First-principles data

## ordered Rb$_{0.5}$Na$_{0.5}$O$_3$ in No. 23
PBE+D3(BJ) results
remark: doubtful: it includes the strain energy of another functional's geometry
energy relative to the composition-weighted average of NaO$_3$ and RbO$_3$ in their I4/mcm forms: 9.574 meV atom⁻¹